Task: estimate the r²SCAN result for BaAuO2 (space group P63/mmc, hexagonal).
Answer: interband imaginary permittivity ε″ at 3 eV 0.22 and interband imaginary permittivity ε″ at 5 eV 4.2

Task: estimate the r²SCAN result for La3Mg2Al7 (space group R-3m, rhombohedral).
Answer: optical reflectivity R at 450 nm 62 %, optical reflectivity R at 550 nm 65 %, optical reflectivity R at 633 nm 62 % and optical reflectivity R at 650 nm 62 %